Task: estimate the hybrid DFT (HSE06) result for Sr3CaSc2Ag8Ge6 in Fmm2.
Answer: DOS within ~0.4 eV of EF 0.361 states/eV per atom

Q: What does DFT (r2SCAN) give for Mg3Be3NiO8 in C2/m?
A: The heat of formation is -2.26 eV atom⁻¹.